First-principles data

Formula, Space group, Case, Functional, Remark, Result
IrSi, Pnma, "free-standing 1.88 nm thick (001) film, 24 atomic layers, both faces Si-terminated and cut 0.89 Å above the next Ir layer, 300 K, current along [010]", PBEsol + non-self-consistent spin-orbit coupling on rescaled r2SCAN geometries, not checked against measurements, ballistic conductance per width 15.1 G₀/nm; ballistic conductance per cross-sectional area 0.624 ×10¹⁵ S/m²; ratio to the bulk's ballistic conductance per area 0.918; ratio to the bulk's conductivity (at the same constant relaxation time) 0.750
m-HfO2(010) with TiN(001) top and bottom electrodes, -, O atom (bonded to 3 Hf at 2.08 to 2.16 Å and 1 Ti at 2.23 Å; 2.9 Å from the defect's centre; 2.2 Å into the monoclinic HfO2(010) from the electrode's outer plane) at an O vacancy (2.2 Å into the monoclinic HfO2(010) from the electrode's outer plane) in a stack, r2SCAN ΔSCF, "atoms' shifts narrowly missed their lab check; one small model of the interface; the stack has a lower, rebuilt form; the oxide's binding energies are probably too high", "core-level O 1s binding energy (from the Fermi level, calibrated to one measured line) 531.57 eV"
reaction of Ti(OH)3Br with H2O to form Ti(OH)4 and HBr in the gas phase, -, -, ωB97X-D3(BJ), -, Ti-O distance (new bond in the first product) 1.80 Å; Ti-O Mayer bond order (new bond in the first product) 1.05; Hirshfeld charge on the Ti in the first product 0.70 e; H-Br distance (new bond in the second product) 1.42 Å; H-Br Mayer bond order (new bond in the second product) 0.99
(111) face of TiN with NH filling all positions of the missing next nitrogen layer, -, "surface N atom (bonded to 3 Ti, and to Si of the adsorbate; 0.1 Å above the adsorbate-free surface's top heavy atom) beside the adsorbed product of the step N-H* + SiH2Cl2 → N-SiH2Cl* + HCl, coverage 1.08 × 10¹⁴ cm⁻²", PBEsol ΔSCF on r2SCAN+rVV10 geometries, "its lab check passed, but had no case like this; an idealized termination; the product may have lower forms", "core-level N 1s binding energy (from the Fermi level, calibrated to one measured line) 396.74 eV; core-level N 1s binding-energy shift (relative to the substrate's own line) -0.69 eV"
post-reaction complex of the ligand exchange InF3 + In(CH3)3 → In(CH3)F2 + In(CH3)2F in the gas phase, -, singlet state, ωB97X-D3(BJ), -, In-F distance (bond that the reaction breaks) 2.09 Å; In-F Mayer bond order (bond that the reaction breaks) 0.43; In-C distance (bond that the reaction breaks) 5.02 Å; In-C Mayer bond order (bond that the reaction breaks) 0.00; In-C distance (bond that the reaction forms) 2.11 Å; In-C Mayer bond order (bond that the reaction forms) 1.12
clean Rh(111) single-crystal surface, -, "ordered monolayer of the alcohol C4H10O (R-OH → RO* + ½ H2, R = butyl)", optB88-vdW on rev-vdW-DF2 geometries, "not checked against measurements; a small difference, which magnifies errors", "reaction energy per added molecule (on going from 4.02 to 4.60 per nm², negative if favourable) -0.2 eV; reaction energy per added molecule (on going from 4.60 to 5.36 per nm², negative if favourable) -0.4 eV"
SnO2 (P42/mnm) with I on 3.12% of the O sites (1.7×10²¹ cm⁻³), -, "periodic array of neutral dopants, at the undoped r2SCAN lattice, site symmetry m, no spin-orbit coupling", LAK on r2SCAN geometries, "not checked against measurements; the host is distorted throughout the cell; another form is close in energy, and other methods may prefer it", shift on doping of the lowest level into which the valence band edge splits -0.224 eV; spectral weight of the lowest level into which the valence band edge splits 65 %; shift on doping of the second-lowest level into which the valence band edge splits 0.320 eV; spectral weight of the second-lowest level into which the valence band edge splits 13 %
a Si dangling bond (backed by two O and one Si) with added Br near the interface of SiO2 on Si0.75Ge0.25(110) strained to Si, -, 1.4 Å into the amorphous SiO2 from interface 1, r²SCAN, "one site in one model; the site was built around H, so may be tight; a lower structure may be missing; not checked against measurements", "passivation reaction energy (negative if exothermic) exchanging atoms with Br2 molecules (Fermi level at mid-gap of Si0.75Ge0.25) -2.19 eV; passivation reaction energy (negative if exothermic) from HBr, releasing 1/2 H2 (Fermi level at mid-gap of Si0.75Ge0.25) -1.65 eV"
N_O+H near the a-SiO2/a-InGaZnO4 interface (model 2), -, 3.5 Å into the a-InGaZnO4 from interface 2, HSE06, one site in one model; includes a wider rearrangement of the stack; an unsure charge correction; its depth differs with its charge; the passivant doesn't stay bonded at the defect; not checked against measurements, binding energy (positive if bound) relative to a free H atom (charge +5 before and after) 3.65 eV; binding energy (positive if bound) relative to a free H atom (charge +4 before and after) 3.97 eV; binding energy (positive if bound) relative to a free H atom (Fermi level at the VBM of amorphous InGaZnO4) 4.80 eV
amorphous indium zinc oxide with an atomic In:Zn ratio of 1:3, -, "O atom (bonded to 4 Zn; 2.98 Å from the defect) at two interstitial H from a split H2 (charge 0; as one H on metal and a hydroxyl; the metals nearest to either H are Zn at 1.6 Å, Zn at 1.7 Å, Zn at 2.5 Å, Zn at 2.5 Å and In at 2.7 Å)", r²SCAN, such values missed their lab check; a learned potential made the glass; includes a lasting rearrangement of the glass, quadrupole coupling C_Q of ¹⁷O -2.11 MHz; field-gradient asymmetry η 0.78
Sb2 Te3, -, "recoil event initiated on the antimony sublattice, tetradymite, 140-atom cell, T = 0 K, lattice relaxed with r2SCAN+rVV10, knock-on atom with 6 Te neighbours, launched along [-1 0.13 0.87 0.07], 18° from pointing straight at a bonded neighbour, 0.9 Å miss distance from the Te atom 2.8 Å ahead", r2SCAN molecular dynamics, -, farthest excursion of the struck atom (after a recoil of 24.8 eV) 3.73 Å; farthest excursion of the struck atom (after a recoil of 29.7 eV) 4.02 Å; farthest excursion of the struck atom (after a recoil of 32.6 eV) 4.36 Å; farthest excursion of the struck atom (after a recoil of 35.7 eV) 4.97 Å
a-In–Ga–Zn–O with cation ratio In:Ga:Zn = 1:4:1, -, "Ga atom (bonded to 4 O; 2.35 Å from the defect) at interstitial H (charge -1; as a hydroxyl; nearest metals Ga at 2.3 Å, Ga at 2.4 Å, Ga at 2.6 Å, Ga at 2.7 Å and Ga at 2.8 Å)", r²SCAN, "such values missed their lab check; a learned potential made the glass; metals trap two of the electrons, and in HSE06 such forms are almost never as stable as charge +1; includes a lasting rearrangement of the glass", quadrupole coupling C_Q of ⁷¹Ga 22.1 MHz; field-gradient asymmetry η 0.26
"HfO2:Gd (Pca2₁, 6.25% cation-site substitution, 1.56% of O sites vacant for charge balance)", -, "film constrained in plane to the (111) net of the polar phase, biaxially strained by +2%, own lowest-energy orientation, alloy modeled by one Hf30Gd2O63 SQS", r2SCAN+rVV10, not checked against measurements, energy relative to the polar Pca21 film 0.0 meV per formula unit
Ga_Hf defect near the interface between amorphous HfO2 and the amorphous In3GaZn2O8 beneath it, -, "2.0 Å from interface 2 in a-HfO2, coordinated by 7 O", HISS, one site in one model; involves a charge at which the stack's own anions bond to each other; the same calculation in HSE06 missed its lab check, effective correlation energy U (charge 0) -1.03 eV
bare Ti(0001), -, "ordered monolayer of the amine C12H27N (R-NH2 → RNH2*, R = dodecyl), 5.39 molecules per nm², 2 per cell", rev-vdW-DF2, "this kind of calculation missed its lab check; r2SCAN+rVV10's magnetism here may be an artefact; without spin, though the layer may be magnetic", "monolayer thickness (from the uncoated surface's top atom to the molecules', not counting H) 16.4 Å"
palladium silicide Pd2Si, P-62m, "vacancy-mediated migration of titanium, on the Pd sublattice, in a pair with one Pd vacancy", RPBE on r2SCAN geometries, -, magnetic moment of Ti (at the transition state) 0.6 μB